First-principles data

When fcc gold ((001) plane strained biaxially by +1%) is calculated with EAM (force field), the E_strain is 0.643 meV/atom and the avg. in-plane stress (+ = tension) is 0.582 GPa.

We ran CHGNet 0.3.0 (machine-learned potential) on rock-salt barium sulfide in Fm-3m ((110) plane strained biaxially by -2.4%) and found that its E_strain is 6.294 meV/atom and its avg. in-plane stress (+ = tension) is -1.254 GPa.

When zinc-blende cadmium telluride in F-43m ((001) plane strained biaxially by +1.5%) is calculated with PET-OMat-S (machine-learned potential), the E_strain is 1.763 meV/atom and the avg. in-plane stress (+ = tension) is 0.541 GPa.

We ran PBEsol+D3 on rutile ZnF2 in P42/mnm (+1% biaxial strain in the (001) plane) and found that its E_strain is 0.796 meV/atom and its avg. in-plane stress (+ = tension) is 1.074 GPa.

When half-Heusler LiAlSi (+2% biaxial strain parallel to (110), zero out-of-plane strain) is calculated with PBEsol+D3(BJ), the E_strain is 7.049 meV/atom and the avg. in-plane stress (+ = tension) is 3.288 GPa.

When BeZnSeTe in P3m1 (+1.5% biaxial strain parallel to (0001), zero out-of-plane strain) is calculated with LDA, the E_strain is 4.246 meV/atom and the avg. in-plane stress (+ = tension) is 2.308 GPa.

We ran PET-MAD-S 1.6 (machine-learned potential) on YScGaN₃ in P3m1 ((0001) plane strained biaxially by -2.25%) and found that its E_strain is 17.19 meV/atom and its avg. in-plane stress (+ = tension) is -10.86 GPa.

We ran LAK on KTaO3 in Pm-3m (-2% biaxial strain in the (001) plane) and found that its E_strain is 18.51 meV/atom and its avg. in-plane stress (+ = tension) is -11.28 GPa.

When lithium cyanamide in I4/mmm ((001) plane strained biaxially by -1.5%) is calculated with PET-MAD-S 1.6 (machine-learned potential), the E_strain is 1.122 meV/atom and the avg. in-plane stress (+ = tension) is -1.054 GPa.

We ran PET-OMat-S (machine-learned potential) on SiGe in P-3m1 (+3% biaxial strain in the (0001) plane) and found that its E_strain is 21.00 meV/atom and its avg. in-plane stress (+ = tension) is 4.790 GPa.

When zinc-blende aluminum arsenide in F-43m (uniaxially strained by +1.6% along [001]) is calculated with r2SCAN+D3(BJ), the E_strain is 1.429 meV/atom and the σ (uniaxial, tension positive) is 1.346 GPa.

We ran PET-MAD-S 1.6 (machine-learned potential) on TaNi₂ in I4/mmm (uniaxially strained by -1% along [110]) and found that its E_strain is 1.293 meV/atom and its σ (uniaxial, tension positive) is -3.215 GPa.

We ran EDIP (force field) on 3C-silicon carbide in F-43m (uniaxially strained by +1.6% along [110]) and found that its E_strain is 3.065 meV/atom and its σ (uniaxial, tension positive) is 5.840 GPa.

When Sn2GeSi in P-4m2 (+3% uniaxial strain along [001]) is calculated with LDA, the E_strain is 5.808 meV/atom and the σ (uniaxial, tension positive) is 2.391 GPa.

When rock-salt niobium carbide in Fm-3m ((111) plane strained biaxially by +0.8%) is calculated with MEAM (force field), the E_strain is 2.890 meV/atom and the avg. in-plane stress (+ = tension) is 4.838 GPa.

When wurtzite zinc oxide ((0001) plane strained biaxially by -1%) is calculated with Tersoff (force field), the E_strain is 1.645 meV/atom and the avg. in-plane stress (+ = tension) is -2.258 GPa.

We ran PBE on beta-magnesium silicide (uniaxially strained by -0.75% along [110]) and found that its E_strain is 0.429 meV/atom and its σ (uniaxial, tension positive) is -0.814 GPa.

We ran bond-order (force field) on zinc-blende cadmium selenide (+1% biaxial strain parallel to (001), zero out-of-plane strain) and found that its E_strain is 2.010 meV/atom and its avg. in-plane stress (+ = tension) is 1.097 GPa.

When CaMg2Sb2 in P-3m1 (+1% biaxial strain in the (0001) plane) is calculated with PBEsol, the E_strain is 1.610 meV/atom and the avg. in-plane stress (+ = tension) is 0.931 GPa.

When ordered Ge₀.₅Si₀.₅C in R3m ((11-20) plane strained biaxially by -2.4%) is calculated with GFN1-xTB (tight binding), the E_strain is 18.59 meV/atom and the avg. in-plane stress (+ = tension) is -10.48 GPa.

When cadmium diarsenide in I4₁22 (-2.4% biaxial strain parallel to (001), zero out-of-plane strain) is calculated with RPBE, the E_strain is 8.924 meV/atom and the avg. in-plane stress (+ = tension) is -1.758 GPa.

When cubic boron phosphide (uniaxially strained by +2.4% along [111]) is calculated with PET-OMat-S (machine-learned potential), the E_strain is 7.276 meV/atom and the σ (uniaxial, tension positive) is 8.289 GPa.

We ran MACE-MPA-0 (machine-learned potential) on BaAu₂ in P6/mmm (+1% biaxial strain parallel to (10-10), zero out-of-plane strain) and found that its E_strain is 1.581 meV/atom and its avg. in-plane stress (+ = tension) is 0.838 GPa.

We ran PW91 on galena (PbS) in Fm-3m (+1.5% biaxial strain in the (111) plane) and found that its E_strain is 2.884 meV/atom and its avg. in-plane stress (+ = tension) is 1.166 GPa.